TiMo7 [No. 12]
functional: DFT-PBE
electronic DOS in a window of about ±0.2 eV centered on the Fermi energy: 0.494 states/eV per atom

LiScO2 [P-6m2]
functional: DFT-PBE
mean atomic volume: 11.6 Å3/atom